DFT results

At the HISS level, TiMnIrGe (space group F-43m, #216) shows a calculated bandgap of 1.65 eV. According to rev-vdW-DF2, a 2D slab of H2CoO2 (space group P-3m1, #164) (2 monolayers) has an electron work function of 2.24 eV. At the DFT (r2SCAN) level, a neutral vacant Ga site in In3Ga2P2Sb3 (space group C2, #5) (periodic cell with 30 atoms) shows a mean radial displacement of the defect's first coordination shell (positive outward) of -0.300 Å and a greatest distance moved by any host atom of 0.386 Å. At the DFT (LDA) level, a neutral vacant Cr site (site 2 of 3) in Ta3VCr7Al (space group P3m1, #156) (vs. pure elements, 36 atoms/cell) (remark: doubtful: it includes the strain energy of another functional's geometry) shows an E_form of 3.20 eV.